Crystal	Symmetry	Functional	Result
Al3 Fe1 Rh4	P4/mmm	r2SCAN+SOC	magneto-crystalline anisotropy energy density K<sub>MCA</sub> -0.25 MJ/m³; magnetocrystalline energy -0.17 meV per magnetic atom
Ni6RuPt5	Immm	r2SCAN+SOC	magneto-crystalline anisotropy energy density K<sub>MCA</sub> 7.15 MJ/m³; magnetocrystalline energy 1.0 meV per magnetic atom; anisotropy field B<sub>a</sub> 27 T; κ (magnetic hardness) 4.45; BH_max limit 90 kJ/m³
vanadium(III) sulfide	P2<sub>1</sub>/m	r2SCAN+SOC	magneto-crystalline anisotropy energy density K<sub>MCA</sub> 0.063 MJ/m³; magnetocrystalline energy 0.017 meV per magnetic atom
MnNi2	I41/amd	r2SCAN+SOC	magneto-crystalline anisotropy energy density K<sub>MCA</sub> -0.086 MJ/m³; magnetocrystalline energy -0.0062 meV per magnetic atom
Mn6 Nb1 Zr5	Immm	r2SCAN+SOC	magneto-crystalline anisotropy energy density K<sub>MCA</sub> 0.37 MJ/m³
SrMg2CoGa	P4/mmm	r2SCAN+SOC	magneto-crystalline anisotropy energy density K<sub>MCA</sub> -0.18 MJ/m³; magnetocrystalline energy -0.13 meV per magnetic atom
Fe9 Sc1 Ti2	R-3m	r2SCAN+SOC	magneto-crystalline anisotropy energy density K<sub>MCA</sub> -0.53 MJ/m³; magnetocrystalline energy -0.048 meV per magnetic atom
ZrCo6Al5	Cmmm	r2SCAN+SOC	magneto-crystalline anisotropy energy density K<sub>MCA</sub> 0.030 MJ/m³; magnetocrystalline energy 0.0046 meV per magnetic atom
As3 Ca1 Fe4	Pnma	r2SCAN+SOC	magneto-crystalline anisotropy energy density K<sub>MCA</sub> 0.030 MJ/m³; magnetocrystalline energy 0.0062 meV per magnetic atom
Co6 Fe6 Y1	Immm	r2SCAN+SOC	magneto-crystalline anisotropy energy density K<sub>MCA</sub> 0.038 MJ/m³; magnetocrystalline energy 0.0032 meV per magnetic atom
Ni10 Sr1 Y1	Pmmm	r2SCAN+SOC	magneto-crystalline anisotropy energy density K<sub>MCA</sub> 0.71 MJ/m³; magnetocrystalline energy 0.073 meV per magnetic atom; anisotropy field B<sub>a</sub> 5.9 T; κ (magnetic hardness) 3.13; BH_max limit 18 kJ/m³
Ir2 Nb1 V1	P4/mmm	r2SCAN+SOC	magneto-crystalline anisotropy energy density K<sub>MCA</sub> 0.096 MJ/m³; magnetocrystalline energy 0.035 meV per magnetic atom
Ga1 V1	P2<sub>1</sub>/m	r2SCAN+SOC	magneto-crystalline anisotropy energy density K<sub>MCA</sub> 0.049 MJ/m³; magnetocrystalline energy 0.0088 meV per magnetic atom